Relaxed structures from a DFT study of OH adsorbed on Al/Cu-terminated η2-CuAl(001) (axes b < c < a)

They can include metastable forms and reference structures, such as a clean host or a free molecule. Learned potentials proposed many of the starting structures, and made any amorphous part.

A slab (Al60Cu55HO), relaxed in rev-vdW-DF2 with the first 80 atoms held:
117
Lattice="11.861 0 0 -5.7262 10.3872 0 0 0 27.5" pbc="T T F"
Al 3.222 1.439 6
Cu 5.719 1.651 6.026
Al -0.295 3.516 6
Cu 2.202 3.728 6.026
Al 8.048 5.594 6
Cu -1.315 5.806 6.026
Al 4.531 7.671 6
Cu 7.028 7.883 6.026
Al 1.013 9.749 6
Cu 3.511 9.961 6.026
Al 8.217 1.863 6.053
Al 4.699 3.94 6.053
Al 1.182 6.018 6.053
Al -2.335 8.095 6.053
Al 6.008 10.173 6.053
Cu 1.074 1.818 7.314
Cu 9.417 3.895 7.314
Cu 5.9 5.973 7.314
Cu 2.382 8.05 7.314
Cu -1.135 10.128 7.314
Cu 10.333 1.429 7.399
Cu 6.815 3.507 7.399
Cu 3.298 5.584 7.399
Cu -0.219 7.662 7.399
Cu -3.737 9.739 7.399
Al 5.745 1.694 8.638
Al 2.228 3.772 8.638
Al -1.29 5.849 8.638
Al 7.054 7.926 8.638
Al 3.536 10.004 8.638
Al 2.954 0.985 8.86
Al -0.563 3.063 8.86
Al 7.78 5.14 8.86
Al 4.263 7.217 8.86
Al 0.745 9.295 8.86
Al 0.163 0.276 9.083
Al 8.507 2.353 9.083
Al 4.989 4.431 9.083
Al 1.472 6.508 9.083
Al -2.046 8.586 9.083
Cu 7.436 0.541 10.321
Cu 3.919 2.618 10.321
Cu 0.401 4.696 10.321
Cu -3.116 6.773 10.321
Cu 5.227 8.851 10.321
Cu 4.834 0.152 10.406
Cu 1.317 2.229 10.406
Cu -2.201 4.307 10.406
Cu 6.143 6.384 10.406
Cu 2.625 8.462 10.406
Al 9.552 0.107 11.668
Cu 0.189 0.319 11.694
Al 2.686 0.531 11.72
Al 6.035 2.185 11.668
Cu 8.532 2.397 11.694
Al -0.832 2.608 11.72
Al 2.517 4.262 11.668
Cu 5.015 4.474 11.694
Al 7.512 4.686 11.72
Al -1 6.34 11.668
Cu 1.497 6.551 11.694
Al 3.995 6.763 11.72
Al -4.518 8.417 11.668
Cu -2.02 8.629 11.694
Al 0.477 8.841 11.72
Cu 7.404 0.486 12.982
Cu 3.886 2.564 12.982
Cu 0.369 4.641 12.982
Cu -3.148 6.718 12.982
Cu 5.195 8.796 12.982
Cu 4.802 0.097 13.067
Cu 1.284 2.175 13.067
Cu -2.233 4.252 13.067
Cu 6.111 6.33 13.067
Cu 2.593 8.407 13.067
Al 0.214 0.362 14.305
Al 8.557 2.44 14.305
Al 5.04 4.517 14.305
Al 1.523 6.595 14.305
Al -1.995 8.672 14.305
Al 5.786 1.769 14.54
Al 2.261 3.84 14.535
Al -1.253 5.919 14.534
Al 3.547 10.104 14.511
Al 7.099 7.923 14.569
Al 2.997 1.058 14.725
Al 4.249 7.246 14.72
Al -0.536 3.099 14.782
Al 7.839 5.184 14.781
Al 0.764 9.342 14.756
Cu 5.428 9.214 15.934
Cu -3.796 9.63 15.92
Cu 10.295 1.237 16.137
Cu 6.727 3.396 16.098
Cu 3.219 5.439 16.077
Cu -0.3 7.507 16.08
Cu 7.693 0.994 16.19
Cu 4.171 3.063 16.185
Cu 0.655 5.091 16.203
Cu -2.881 7.259 16.261
Al 8.931 3.082 17.108
Al 5.433 5.22 17.126
Al 1.907 7.216 17.113
Al -1.636 9.302 17.104
Cu 3.024 1.112 17.219
Cu 4.378 7.393 17.234
Al 5.5 1.305 17.302
Cu -0.462 3.108 17.315
Al 1.957 3.282 17.281
Al -1.52 5.437 17.3
Cu 7.851 5.389 17.306
Cu 0.839 9.448 17.252
Al 3.326 9.611 17.273
Al 0.544 0.624 17.462
Al 6.851 7.897 17.539
O -5.098 9.488 18.697
H 6.077 9.417 19.39

A slab (Al60Cu55HO), relaxed in rev-vdW-DF2 with the first 80 atoms held:
117
Lattice="11.861 0 0 -5.7262 10.3872 0 0 0 27.5" pbc="T T F"
Al 3.222 1.439 6
Cu 5.719 1.651 6.026
Al -0.295 3.516 6
Cu 2.202 3.728 6.026
Al 8.048 5.594 6
Cu -1.315 5.806 6.026
Al 4.531 7.671 6
Cu 7.028 7.883 6.026
Al 1.013 9.749 6
Cu 3.511 9.961 6.026
Al 8.217 1.863 6.053
Al 4.699 3.94 6.053
Al 1.182 6.018 6.053
Al -2.335 8.095 6.053
Al 6.008 10.173 6.053
Cu 1.074 1.818 7.314
Cu 9.417 3.895 7.314
Cu 5.9 5.973 7.314
Cu 2.382 8.05 7.314
Cu -1.135 10.128 7.314
Cu 10.333 1.429 7.399
Cu 6.815 3.507 7.399
Cu 3.298 5.584 7.399
Cu -0.219 7.662 7.399
Cu -3.737 9.739 7.399
Al 5.745 1.694 8.638
Al 2.228 3.772 8.638
Al -1.29 5.849 8.638
Al 7.054 7.926 8.638
Al 3.536 10.004 8.638
Al 2.954 0.985 8.86
Al -0.563 3.063 8.86
Al 7.78 5.14 8.86
Al 4.263 7.217 8.86
Al 0.745 9.295 8.86
Al 0.163 0.276 9.083
Al 8.507 2.353 9.083
Al 4.989 4.431 9.083
Al 1.472 6.508 9.083
Al -2.046 8.586 9.083
Cu 7.436 0.541 10.321
Cu 3.919 2.618 10.321
Cu 0.401 4.696 10.321
Cu -3.116 6.773 10.321
Cu 5.227 8.851 10.321
Cu 4.834 0.152 10.406
Cu 1.317 2.229 10.406
Cu -2.201 4.307 10.406
Cu 6.143 6.384 10.406
Cu 2.625 8.462 10.406
Al 9.552 0.107 11.668
Cu 0.189 0.319 11.694
Al 2.686 0.531 11.72
Al 6.035 2.185 11.668
Cu 8.532 2.397 11.694
Al -0.832 2.608 11.72
Al 2.517 4.262 11.668
Cu 5.015 4.474 11.694
Al 7.512 4.686 11.72
Al -1 6.34 11.668
Cu 1.497 6.551 11.694
Al 3.995 6.763 11.72
Al -4.518 8.417 11.668
Cu -2.02 8.629 11.694
Al 0.477 8.841 11.72
Cu 7.404 0.486 12.982
Cu 3.886 2.564 12.982
Cu 0.369 4.641 12.982
Cu -3.148 6.718 12.982
Cu 5.195 8.796 12.982
Cu 4.802 0.097 13.067
Cu 1.284 2.175 13.067
Cu -2.233 4.252 13.067
Cu 6.111 6.33 13.067
Cu 2.593 8.407 13.067
Al 0.214 0.362 14.305
Al 8.557 2.44 14.305
Al 5.04 4.517 14.305
Al 1.523 6.595 14.305
Al -1.995 8.672 14.305
Al 2.269 3.841 14.531
Al -1.249 5.918 14.533
Al 7.094 7.996 14.533
Al 3.577 10.074 14.531
Al 5.759 1.718 14.596
Al 2.953 1.042 14.737
Al 7.814 5.198 14.748
Al 0.795 9.322 14.737
Al -0.537 3.116 14.757
Al 4.297 7.267 14.757
Cu 6.742 3.382 16.03
Cu 10.252 1.297 16.073
Cu 3.221 5.449 16.073
Cu -0.304 7.531 16.072
Cu -3.81 9.602 16.072
Cu 7.672 0.994 16.162
Cu 4.202 3.044 16.162
Cu 0.666 5.135 16.183
Cu -2.847 7.229 16.193
Cu 5.484 9.295 16.182
Al 0.601 1.002 17.11
Al 8.914 3.06 17.14
Al 5.412 5.129 17.14
Al 1.896 7.242 17.111
Al -1.581 9.373 17.11
Cu 3.069 1.158 17.224
Cu 0.841 9.479 17.224
Cu -0.466 3.22 17.263
Al 2.029 3.392 17.311
Cu 7.875 5.301 17.25
Al -1.517 5.46 17.302
Cu 4.354 7.379 17.263
Al 6.823 7.54 17.302
Al 3.299 9.646 17.311
Al 5.606 1.459 17.632
O 5.993 2.11 19.203
H 5.719 1.645 20.007

A slab (Al60Cu55HO), relaxed in rev-vdW-DF2 with the first 80 atoms held:
117
Lattice="11.861 0 0 -5.7262 10.3872 0 0 0 27.5" pbc="T T F"
Al 3.222 1.439 6
Cu 5.719 1.651 6.026
Al -0.295 3.516 6
Cu 2.202 3.728 6.026
Al 8.048 5.594 6
Cu -1.315 5.806 6.026
Al 4.531 7.671 6
Cu 7.028 7.883 6.026
Al 1.013 9.749 6
Cu 3.511 9.961 6.026
Al 8.217 1.863 6.053
Al 4.699 3.94 6.053
Al 1.182 6.018 6.053
Al -2.335 8.095 6.053
Al 6.008 10.173 6.053
Cu 1.074 1.818 7.314
Cu 9.417 3.895 7.314
Cu 5.9 5.973 7.314
Cu 2.382 8.05 7.314
Cu -1.135 10.128 7.314
Cu 10.333 1.429 7.399
Cu 6.815 3.507 7.399
Cu 3.298 5.584 7.399
Cu -0.219 7.662 7.399
Cu -3.737 9.739 7.399
Al 5.745 1.694 8.638
Al 2.228 3.772 8.638
Al -1.29 5.849 8.638
Al 7.054 7.926 8.638
Al 3.536 10.004 8.638
Al 2.954 0.985 8.86
Al -0.563 3.063 8.86
Al 7.78 5.14 8.86
Al 4.263 7.217 8.86
Al 0.745 9.295 8.86
Al 0.163 0.276 9.083
Al 8.507 2.353 9.083
Al 4.989 4.431 9.083
Al 1.472 6.508 9.083
Al -2.046 8.586 9.083
Cu 7.436 0.541 10.321
Cu 3.919 2.618 10.321
Cu 0.401 4.696 10.321
Cu -3.116 6.773 10.321
Cu 5.227 8.851 10.321
Cu 4.834 0.152 10.406
Cu 1.317 2.229 10.406
Cu -2.201 4.307 10.406
Cu 6.143 6.384 10.406
Cu 2.625 8.462 10.406
Al 9.552 0.107 11.668
Cu 0.189 0.319 11.694
Al 2.686 0.531 11.72
Al 6.035 2.185 11.668
Cu 8.532 2.397 11.694
Al -0.832 2.608 11.72
Al 2.517 4.262 11.668
Cu 5.015 4.474 11.694
Al 7.512 4.686 11.72
Al -1 6.34 11.668
Cu 1.497 6.551 11.694
Al 3.995 6.763 11.72
Al -4.518 8.417 11.668
Cu -2.02 8.629 11.694
Al 0.477 8.841 11.72
Cu 7.404 0.486 12.982
Cu 3.886 2.564 12.982
Cu 0.369 4.641 12.982
Cu -3.148 6.718 12.982
Cu 5.195 8.796 12.982
Cu 4.802 0.097 13.067
Cu 1.284 2.175 13.067
Cu -2.233 4.252 13.067
Cu 6.111 6.33 13.067
Cu 2.593 8.407 13.067
Al 0.214 0.362 14.305
Al 8.557 2.44 14.305
Al 5.04 4.517 14.305
Al 1.523 6.595 14.305
Al -1.995 8.672 14.305
Al 5.787 1.763 14.533
Al 2.268 3.841 14.533
Al -1.25 5.92 14.53
Al 3.578 10.073 14.531
Al 7.067 7.95 14.595
Al 2.989 1.043 14.748
Al 7.83 5.167 14.737
Al 4.261 7.275 14.737
Al -0.53 3.112 14.757
Al 0.771 9.348 14.757
Cu -3.81 9.614 16.03
Cu 10.256 1.294 16.072
Cu 6.732 3.375 16.072
Cu 3.225 5.447 16.071
Cu -0.301 7.529 16.073
Cu 7.702 0.98 16.183
Cu 4.188 3.074 16.192
Cu 0.659 5.14 16.181
Cu -2.881 7.226 16.162
Cu 5.51 9.277 16.163
Al 0.587 0.976 17.136
Al 8.932 3.087 17.111
Al 5.454 5.218 17.109
Al 1.91 7.233 17.11
Al -1.639 9.29 17.143
Cu 7.877 5.323 17.224
Cu 4.379 7.39 17.225
Cu 3.05 1.145 17.25
Al 5.518 1.304 17.301
Cu -0.471 3.224 17.264
Al 1.999 3.385 17.303
Al -1.525 5.492 17.31
Cu 0.843 9.452 17.263
Al 3.337 9.623 17.311
Al 6.915 7.691 17.633
O -4.536 8.33 19.203
H 7.028 7.877 20.006
